SiHCH3 on the silicon-terminated IrSi(011) surface, Miller index referred to axes b < a < c / optB88-vdW//rev-vdW-DF2 (remark: the same calculation in rev-vdW-DF2 missed its lab check) / ΔEf (vs. CH4(g), SiH4(g), H2(g)): -1.14 eV
rhodium acetylacetonate complex Rh(acac)2 adsorbed on Rh(111), acac: acetylacetonate / r2SCAN+rVV10//rev-vdW-DF2 (remark: the same calculation in rev-vdW-DF2 missed its lab check; the slab's lower magnetic state isn't used) / energy of formation from Rh(s), CH4(g), H2O(g) and H2(g): 9.40 eV
Ru(CH3C(O)CHC(CH2)O)(acac)2 adsorbed on Ru(10-11), acac: acetylacetonate / r2SCAN+rVV10//rev-vdW-DF2 (remark: the same calculation in rev-vdW-DF2 missed its lab check; close to its periodic image, so may depend on the cell's size) / energy of formation from Ru(s), CH4(g), H2O(g) and H2(g): 12.51 eV
SiH2I adsorbed on Si-terminated t-WSi2(112) / r2SCAN+rVV10//rev-vdW-DF2 (remark: the same calculation in rev-vdW-DF2 missed its lab check; some starts fell apart, so it may be short-lived) / ΔEf (vs. SiH4(g), HI(g), H2(g)): -1.85 eV
CH3N on (131)-oriented C54 TiSi2 with a mixed Si/Ti terminating layer (crystal axes chosen so that a < b < c) / rev-vdW-DF2 (remark: this method missed its lab check) / ΔEf (vs. CH4(g), NH3(g), H2(g)): -0.42 eV
cyclic C(CH3)N(CH3)SiHN(CH3) adsorbed on the Ir(111) surface / rev-vdW-DF2 (remark: this method missed its lab check) / formation energy with CH4(g), NH3(g), SiH4(g) and H2(g) as reference species: 0.75 eV
adsorbed CH3CCHC(C)O on Mo(321) / rev-vdW-DF2 (remark: this method missed its lab check) / ΔEf (vs. CH4(g), H2O(g), H2(g)): 3.09 eV
SiH2SiH2 surface species on a NbSi2(10-12) slab with silicon termination / RPBE//rev-vdW-DF2 (remark: the same calculation in rev-vdW-DF2 missed its lab check; an adsorbate has partly split) / formation energy relative to SiH4(g) and H2(g): -0.83 eV
Ti(N(CH3)2) adsorbed on Al-terminated γ-TiAl(110) / rev-vdW-DF2 (remark: this method missed its lab check) / energy of formation from Ti(s), CH4(g), NH3(g) and H2(g): 0.91 eV
F_O defect in a-Ga-Zn-O (Ga/Zn = 1/5), mean over sites, Fermi level at the conduction band minimum, against ½F2 and ½O2 / HSE (remark: a learned potential made the glass; not checked against measurements; some of its traps are shallow in r2SCAN, and may ionise in a larger cell) / E_form, charge state -1: 0.23 eV
SiHN(C(CH3)(NCH(CH3)2))(CH(CH3)2)/NiSi(111) (Ni/Si-terminated) / rev-vdW-DF2 (remark: this method missed its lab check; the surface itself rearranges) / formation energy with CH4(g), NH3(g), SiH4(g) and H2(g) as reference species: 4.33 eV
SiFI2 surface species on a Mo3Si(110) slab with silicon termination / rev-vdW-DF2 (remark: this method missed its lab check) / formation energy with HF(g), SiH4(g), HI(g) and H2(g) as reference species: -4.63 eV